Li2CdSiSeS2Te [P1, triclinic] was studied in DFT (LDA) (remark: doubtful: it includes the strain energy of another functional's geometry), where its energy of mixing from Li2CdSiSe3Te and Li2CdSiS3Te in the Cm structure equals -3.361 meV/atom.